DFT results

With ωB97M-V//ωB97X-D3(BJ), we obtain for electron ionization of gaseous SiCl₂(OH)₂ with neutral loss of SiCl₂(OH) to leave OH⁺ and 2 free electrons (remark: not checked against measurements) a minimum energy thermochemically required for the reaction at 0 K of 18.66 eV.
With ωB97M(2)//PBE0-D3(BJ), we obtain for the gas-phase reaction SnCl4(PMe3) → SnCl4 + PMe3 (remark: not checked against measurements) a bond-breaking enthalpy at 298 K of 79.3 kJ/mol.
With DFT-LDA, we obtain for anatase TiO2 with 1 Sc for Ti and 1 interstitial Li in 8 formula units (lowest arrangement found, stress-free, space group Cmm2, the ideal anatase cell's axes a ≤ b, single domain at 0 K and fixed strain) (remark: the same calculation in r2SCAN+rVV10 missed its lab check; functionals disagree over twofold along one direction; functionals give different space groups; the cell is polar, so this may be a frozen ferroelectric's response) a lowest principal value of the static dielectric constant κ of 23.5, a middle eigenvalue of the static dielectric tensor of 112 and an ε_static (largest eigenvalue) of 164.
Calculations on a substitutional K impurity at the Ga site in gallium monoarsenide (1×10²⁰ cm⁻³ defects in the -2 charge state, K displaced from the lattice site on relaxation, without phonon–carrier scattering) with r2SCAN + T-matrix and Boltzmann transport (remark: this method missed its lab check on dopants that give free carriers; the defect's scattering is probably a little low; rough, as an atom is too loosely held to be harmonic) yield a κ_lat(200 K) of 20.1 W/mK, a κ_lat(400 K) of 12.8 W/mK and a κ_lat(600 K) of 9.54 W/mK.
Calculations on an O atom (bonded to 1 In and 4 Zn; 2.69 Å from the defect) at an O vacancy (charge +2; the missing O was bonded to 1 In, 1 Ga and 1 Zn; nearest metals Ga at 2.2 Å, In at 2.3 Å, Zn at 2.3 Å, Zn at 2.7 Å and Zn at 3.2 Å) in amorphous InGaZnO₄ quenched at 3 K/ps with HSE06 on r2SCAN geometries (remark: such values missed their lab check; a learned potential made the glass; the sign means little, as η is near 1) yield a ¹⁷O quadrupolar coupling constant C_Q of -3.01 MHz.
With r2SCAN+rVV10//rev-vdW-DF2, we obtain for Ni(111) with adsorbed CH₃N(C)CH₂CN(CH₃)CH₃ (remark: the same calculation in rev-vdW-DF2 missed its lab check) a formation energy (gas-phase references: CH₄, NH₃, H₂) of 6.67 eV.
Calculations on polar orthorhombic (Pca21) Hf₀.₅Zr₀.₅O₂ with Y on 6.25% of the cation sites and compensating vacancies on 1.56% of the O sites (epitaxially strained to the (001) plane of the polar phase at +3% biaxial strain, in its own lowest-energy orientation, single Hf₁₅Zr₁₅Y₂O₆₃ SQS) with r2SCAN+rVV10 yield an effective coordination number around O of 3.3 and a d_mean(O), bond length of 2.149 angstrom.
With PBE0-D3(BJ)/SMD//B3LYP-D4, we obtain for the aqueous reaction HBr + Al(OH)2(NHAl(OH)2(H2O))(H2O) → Al(OH)2(NH2)(H2O) + AlBr(OH)2(H2O) (undissociated molecules at 1 mol/L in pure water, no explicit solvent) (remark: checked against only a few measurements) a change in Gibbs energy on reaction at 25 °C of -69.1 kJ/mol.